Gd2NCl2I (space group Pbcn, #60) by PBE+U -> largest spin moment on one atom 6.860 μB